[PET-MAD-S 1.6+D3(BJ) (machine-learned potential)] 3R-molybdenum disulfide [R3m, #160], two-dimensional (2D) nanosheet, 1-layer: cleavage energy E_cl = 0.47 J/m^2
[HSE06 hybrid DFT] GaAlNP [P3m1], (11-20) surface, 8.6 Å film: calculated E_g^dir = 1.933 eV